DFT results

With PBE, we obtain for PbFCl-type LaOCl (biaxially strained by +1.5% in the (001) plane) an energy relative to the unstrained cell of 2.886 meV/atom and a mean in-plane stress, positive in tension of 1.605 GPa. Calculations on Cr3SnO8 in C2/m (+1.5% biaxial strain in the (001) plane) with MACE-MPA-0 (machine-learned potential) yield an energy relative to the unstrained cell of 3.266 meV/atom and a mean in-plane stress, positive in tension of 3.245 GPa. With MS2, we obtain for VMnAs in P4/nmm (+2.25% biaxial strain in the (100) plane) (remark: doubtful: the cells may differ in a second way, such as a distortion that only some of them made, so their differences needn't come from the stated change) a density of states within about 0.2 eV of the Fermi level of 0.770 states/eV per atom, a spin polarisation near the Fermi level of 10.63 % and a largest spin moment on one atom of 3.229 μB. Calculations on Ti2PdNiSi4 in Pm (at 3 GPa) with PBEsol yield a lattice constant a of 4.708 Å, a lattice constant b of 3.692 Å, a lattice constant c of 6.245 Å, a density of 5.713 g/cm³ and a mean distance to the nearest neighbour of 2.392 Å. Calculations on Ti2PdAu in Pmm2 with LAK yield a density of states within about 0.2 eV of the Fermi level of 1.030 states/eV per atom and a mean Fermi velocity of 2.775 10⁵ m/s. Calculations on Sn3S2Se4 in P-3m1 (P-3m1 order with 17% unlike pairs) with PBE+D3(BJ) yield a formation energy of -0.4 eV per atom. With PBE+D3(BJ), we obtain for ZnCl2 in R-3m a calculated band gap of 4.2 eV. With PBE, we obtain for VCo3N in Pm-3m (+0.5% biaxial strain in the (001) plane) a calculated band gap of 0.0 eV. With PBE+SOC, we obtain for a sheet of Zr2Sn2SSe7 a density of states within about 0.2 eV of the Fermi level of 0.186 states/eV per atom. Calculations on CdF2 in P4_2/mnm with PBE+U (remark: doubtful) yield a hole mass (harmonic mean over directions) of 2.875 m_e. Calculations on Al3As2Sb in I-4m2 with PET-OMAD-S (machine-learned potential) yield a formation energy of -0.3 eV per atom. With WC, we obtain for a 2D sheet of CdBi2Te4 an electron affinity of 4.5 eV. With PBEsol, we obtain for cubic perovskite CsSnF3 a density of 4.900 g/cm³, a mean distance to the nearest neighbour of 2.551 Å, a lattice constant a of 4.711 Å and a mean distance from the Sn site to its 6 nearest neighbours of 2.356 Å. Calculations on Hf2Zr2Ni2In5 in P2/m with PBE yield a largest spin moment on one atom of 0.000 μB. Calculations on CuAu-ordered Ga2AsSb with PBEsol (remark: doubtful) yield a shear modulus (Hill average) of 31.50 GPa, a Young's modulus (Hill average) of 80.49 GPa, an elastic constant C11 of 102.8 GPa, an elastic constant C12 of 34.37 GPa, an elastic constant C13 of 43.69 GPa and an elastic constant C33 of 93.66 GPa. With PBEsol, we obtain for MgAlSe2I in P2/m a formation energy of -0.7 eV per atom.